r²SCAN run on ZnTe (zinc telluride) (space group F-43m, cubic), hydrogen interstitial at the Zn-core 30-degree Shockley partial, Burgers vector 1/6⟨112⟩, line along ⟨110⟩, glide plane (111), core structure: glide set, unreconstructed, one defect per 17.3 Å of line (remark: not checked against measurements) finished: transition level above the bulk valence band (+1/-1, in the bulk) = 0.82 eV
r²SCAN run on BP (boron monophosphide) (space group F-43m, cubic), Ga_P at the B core of the 30° Shockley partial dislocation, Burgers vector 1/6⟨112⟩, line along ⟨110⟩, glide plane (111), core structure: glide set, with its core atoms paired along the line, one defect per 12.8 Å of line (remark: not checked against measurements) finished: transition level above the bulk valence band (0/-1, at the core) = 1.02 eV, transition level above the bulk valence band (+1/0, in the bulk) = 0.01 eV, transition level above the bulk valence band (0/-1, in the bulk) = 0.40 eV, transition level above the bulk valence band (-1/-2, in the bulk) = 1.00 eV
HSE06 on r2SCAN geometries run on GaAs (gallium monoarsenide) (space group F-43m, cubic), germanium on the gallium sublattice at the Ga core of an undissociated 60° perfect dislocation, Burgers vector 1/2⟨110⟩, line along ⟨110⟩, glide plane (111), core structure: glide set, with a 5/7 ring and a single period, one defect per 16.0 Å of line (remark: not checked against measurements; includes the potential of a charged line, which depends on the cell) finished: transition level above the bulk valence band (+1/-1, at the core) = 0.51 eV
r²SCAN run on GaN (gallium mononitride) (space group P6_3mc, hexagonal), Y_Ga at an a-type edge threading dislocation, Burgers vector 1/3⟨11-20⟩, line along [0001], glide plane (1-100), core structure: 5/7 ring, one defect per 10.4 Å of line (remark: not checked against measurements) finished: transition level above the bulk valence band (0/-1, at the core) = 1.60 eV
r²SCAN run on Si (space group Fd-3m), interstitial V at the perfect screw dislocation, Burgers vector 1/2⟨110⟩, line along ⟨110⟩, core structure: glide set, reconstructed with a double period, one defect per 15.4 Å of line (remark: not checked against measurements) finished: transition level above the bulk valence band (+1/0, at the core) = 0.29 eV, transition level above the bulk valence band (+2/+1, in the bulk) = 0.21 eV, transition level above the bulk valence band (+1/0, in the bulk) = 0.57 eV